Simulation summary

In4Se3 (space group Pnnm, No. 58); r2SCAN+SOC (remark: The undoped crystal's own electrons and holes change the coefficient by 10 μV/K or more up to 10¹⁸ per cm³ at 600 K and up to 10¹⁹ at 900 K, and the second set's often at heavier doping and lower temperature too. Those values, of which some even have their sign reversed, hang on the gap, and on giving electrons and holes the same relaxation time. r2SCAN usually makes a gap too narrow. HSE06 gives these bands a gap of 0.59 eV); undoped Seebeck coefficient at 300 K in the density-of-states scattering model -488 μV K⁻¹; undoped Seebeck coefficient at 600 K in the density-of-states scattering model -297 μV K⁻¹; undoped Seebeck coefficient at 900 K in the density-of-states scattering model -232 μV K⁻¹
Ba4Te2SeS (space group P2/m, No. 10), hole-type charge carriers; r2SCAN+SOC; 900 K Seebeck coefficient when doped to 1e+18 carriers per cubic centimeter 657 μV K⁻¹; 900 K Seebeck coefficient when doped to 1e+19 carriers per cubic centimeter 460 μV K⁻¹; 900 K Seebeck coefficient when doped to 1e+20 carriers per cubic centimeter 274 μV K⁻¹; 900 K Seebeck coefficient when doped to 1e+21 carriers per cubic centimeter 130 μV K⁻¹
Cu2GaAlS4 (space group I-4); DFT-r2SCAN (remark: signs depend on the cell's orientation); electronic contribution to the Pockels coefficient r41 -0.19 pm/V; electronic contribution to the Pockels coefficient r63 -0.18 pm/V; electronic contribution to the Pockels coefficient r51 0.25 pm/V; electronic contribution to the Pockels coefficient r13 0.24 pm/V
Tl(NH3)2Cl (space group C2/c); r2SCAN+rVV10; phonon cutoff frequency 3563 cm⁻¹; highest LO phonon frequency at Γ 3563 cm⁻¹; phonon band center 1114 cm⁻¹; ΘD from the first moment of the phonon DOS 2138 K; maximum phonon gap 1688 cm⁻¹; phonon zero-point energy EZP 207.2 meV per atom
SmSF (space group P4/nmm), at 300 K; DFT-r2SCAN; lattice thermal conductivity (kL) 5.5 W m-1 K-1; isotopically pure lattice thermal conductivity 5.6 W m-1 K-1; lattice thermal conductivity κL for 100 nm grains 3.8 W m-1 K-1; thermal diffusivity of the lattice 2.5 mm²/s; constant-volume volumetric heat capacity ρc_v 2.18 MJ/(m³ K); heat-capacity-weighted anharmonic linewidth-to-frequency ratio in percent 2.2
TaNiS5 (space group Cmcm); r2SCAN+rVV10; phonon cutoff frequency 368 cm⁻¹; phonon band center 239 cm⁻¹; ΘD from the first moment of the phonon DOS 459 K; maximum phonon gap 0 cm⁻¹; phonon zero-point energy EZP 44.5 meV per atom; specific heat at constant volume at 298 K 0.387 J g⁻¹ K⁻¹
BaFe2O4 (space group Cmc21, No. 36); r2SCAN+U; heat capacity per unit mass at 300 K 0.448 J g⁻¹ K⁻¹
double hexagonal close-packed Pr; DFT-r2SCAN; nearest-neighbour Pr–Pr distance 3.71 Å
double perovskite Cs2NaBiCl6, hole-type charge carriers; r2SCAN+SOC; peak relaxation-time-normalized power factor at 300 K 18 ×10¹⁰ W/(m K² s); peak relaxation-time-normalized power factor at 600 K 22 ×10¹⁰ W/(m K² s); peak relaxation-time-normalized power factor at 900 K 23 ×10¹⁰ W/(m K² s)
Tl2AlF5 (space group Cmcm); DFT-r2SCAN; electron Fröhlich coupling constant 6.47; hole–LO-phonon Fröhlich coupling αh 8.10; effective longitudinal optical phonon frequency 28 meV
MgBeSi2P4 (space group I-4, No. 82); DFT-r2SCAN; electronic part of the relative permittivity (εel) 8.33; vibrational part of the static dielectric constant 1.87; refractive index n 2.89; optical anisotropy Δn 0.049; sub-gap reflectivity R 0.236; electronic polarizability αe 25.4 Å³ per formula unit
Mg3Si2O5(OH)4 (space group P31m), electrons; HSE06+SOC; 300 K Seebeck coefficient when doped to 1e+18 carriers per cubic centimeter -406 μV K⁻¹; 300 K Seebeck coefficient when doped to 1e+19 carriers per cubic centimeter -215 μV K⁻¹; 300 K Seebeck coefficient when doped to 1e+20 carriers per cubic centimeter -69 μV K⁻¹
L21 Cu2ZrAl; DFT-r2SCAN; pressure dependence ∂νi/∂P of the highest-frequency vibration 3.6 cm-1/GPa; Grüneisen constant of the highest-frequency vibration 1.88; lowest Grüneisen parameter among modes from 50 cm-1 upward 1.88; bulk modulus 141 GPa
Sr3CdIrO6 (space group R-3c, No. 167), 300 K; DFT-r2SCAN; lattice thermal conductivity κL of an individual 100 nm crystallite along the a axis 2.6 W m-1 K-1; b-axis lattice thermal conductivity of a single 100 nm grain 2.6 W m-1 K-1; lattice thermal conductivity κL of an individual 100 nm crystallite along the c axis 4.1 W m-1 K-1
AgBiO2 (space group P21/m, No. 11); r2SCAN+rVV10; phonon contribution to the Helmholtz free energy (T = 50 K) 45 meV per atom; phonon contribution to the Helmholtz free energy (T = 100 K) 40 meV per atom; phonon contribution to the Helmholtz free energy (T = 200 K) 23 meV per atom; phonon contribution to the Helmholtz free energy (T = 298 K) -5 meV per atom; phonon contribution to the Helmholtz free energy (T = 600 K) -127 meV per atom; phonon contribution to the Helmholtz free energy (T = 1000 K) -348 meV per atom
Sc4SbN3 (space group P63/mmc, No. 194); DFT-r2SCAN; average Sc vibrational frequency ωav 264 cm⁻¹; average Sb vibrational frequency ωav 120 cm⁻¹; average N vibrational frequency ωav 456 cm⁻¹